Q: What does ωB97X-D3(BJ) give for gaseous MnI(CO)3⁻ (doublet, anion of: tricarbonyliodomanganese)?
A: The Mn-I distance is 2.555 Å, the shortest Mn-C distance (center to ligand) is 1.771 Å, the longest Mn-C distance (center to ligand) is 1.799 Å, the smallest C-Mn-C angle is 90 degrees, the largest C-Mn-C angle is 101 degrees and the smallest C-Mn-I angle is 117 degrees.